## Ga1 N1, iron–phosphorus defect pair (Fe$_{Ga}$–P$_{N}$), charge -1, Cs symmetry, local vibrational mode: the 3rd highest of 3, in a phonon gap
PBEsol at r2SCAN's lattice results
remark: its lab check passed, but had no case like this
ω$_{harm}$: 441 cm⁻¹

## Al1 N1, beryllium–hydrogen defect pair (Be$_{Al}$–H$_{i}$), charge -1, spin 1/2, about Cs symmetry, nucleus: Al with 4 N at 1.90 to 1.92 Å and 1 H at 2.05 Å, 2.05 Å from the atom with the most spin
PBEsol on HSE06 geometries results
remark: this charge is never the stable one; the sign means little, as η is near 1
²⁷Al quadrupolar coupling constant: -1.73 MHz

## regular As-As bond with added 2 F near the interface of Al$_2$O$_3$ on As-terminated In$_{0.5}$Ga$_{0.5}$As(001), 1.2 Å into the In0.5Ga0.5As from interface 2, the lower As-terminated (001) face of In0.5Ga0.5As against Al2O3
HISS results
remark: one site in one model; a lower state of another sort isn't counted; the passivant doesn't stay bonded at the defect; includes a wider rearrangement of the stack; not checked against measurements
E$_b$ relative to 2 isolated F atoms (E$_b$ > 0 if bound), E$_F$ at midgap of In$_{0.5}$Ga$_{0.5}$As: 9.40 eV
dissociation energy into 2 free F atoms, Fermi level at the CBM of In$_{0.5}$Ga$_{0.5}$As: 10.06 eV

## single adsorbed Cu atom on Cu(100) surface-alloyed with Ir to 25% of the top layer
RPBE results
remark: not checked against measurements; the adatom is partly embedded, or the surface buckles under it; probably depends on the cell's size; the added element's arrangement is assumed
exchange diffusion barrier with a surface atom: 0.357 eV

## first intermediate in the aqueous cleavage of the Ti-O bond of Ti(OSiH3)2(OH)-OSiH3 (a cluster model of a silicate of Ti) by H3PO4, 3 further explicit waters, etchant at 1 mol/L, a path on which the metal first binds the new group; at this point: with the bond whole and a new group other than water on the metal
ωB97M-V/SMD//B3LYP-D4 results
Wiberg bond order between the central Ti and the leaving O: 0.92
net atomic charge of the titanium centre from intrinsic atomic orbitals: 1.47 e
IAO partial charge of the leaving oxygen atom: -0.86 e

## CrF$_3$(01$\bar{1}$2) slab at its fivefold-coordinated site, reaction Cr* + 3 F* + SiCl4(g) → Cr vacancy + CrF2Cl(g) + SiFCl3(g) at a top Cr atom (originally bonded to 5 F), 1.27 nm² cell
HSE06-D3(BJ)//r2SCAN+rVV10 results
remark: r2SCAN+rVV10 missed its lab check on which materials etch; includes a rearrangement of the surface
ΔE$_{rxn}$ per atom removed (overall reaction): 5.21 eV

## monoclinic HfO$_2$, titanium–vacancy defect pair (Ti$_{Hf}$–V$_{O}$), on the O site with 3 Hf neighbours at a mean 2.08 Å, net spin 0 μB at charge +2 and 1 μB at charge +1
HISS results
remark: such values missed their lab check
photoluminescence linewidth at 0 K for recombination of a conduction-band electron with the defect in charge state +2: 0.61 eV

## V_O + N near the interface of a-HfO$_2$ on a-InGaZn$_4$O$_7$, 0.9 Å into the amorphous InGaZn4O7 from interface 2
HSE06 results
remark: one site in one model
total spin magnetic moment (q = +5): 0.00 μ_B
d$_{min}$ of the N atom (bond to O, q = +5): 1.230 Å
IAO charge on the nitrogen atom (q = +5): 0.28 e